{"formula": "Na", "sg": "Im-3m", "lab value": "band gap = 0 eV (bcc, a metal, no gap)", "xc": "BLYP", "calculated band gap [eV]": 0.00}